{"formula": "orthorhombic SrPtZn", "sg": "No. 62", "case": "(010) surface, 8.9 Å slab", "xc": "LDA", "remark": "doubtful: it includes the strain energy of another functional's geometry", "specific surface energy [J/m2]": 1.05}